Calculations on AgGaS2 (Pna21) with r2SCAN+rVV10 yield a net magnetization of 0.00 μB/atom.
Calculations on TlMn3Al7SnTe16 (No. 1) with HSE06 yield a net magnetization of 0.46 μB/atom.
With r2SCAN+rVV10, we obtain for MgO2 (magnesium dioxide) (No. 58) a net magnetization of 0.00 μB/atom.
With r2SCAN, we obtain for ramsdellite TiO2 (Pnma) a net magnetization of 0.00 μB/atom.
Calculations on AcNiO3 (No. 221) with r2SCAN yield a net magnetization of 0.20 μB/atom.
With r2SCAN, we obtain for Y5Rh4Ge10 (P4/mbm) a net magnetization of 0.00 μB/atom.
With r2SCAN, we obtain for Ta2Ga3As (No. 38) a net magnetization of 0.00 μB/atom.
Calculations on Pd2ZnSi (No. 4) with r2SCAN yield a net magnetization of 0.00 μB/atom.